Simulation summary

Crystal & Symmetry & System & Functional & Calculated bandgap energy [eV] \\
\hline
Ca$_6$NiAs$_2$ (10$\bar{1}$0) & P$\bar{6}$2m & 20.4 Å film & HISS & 0.0 \\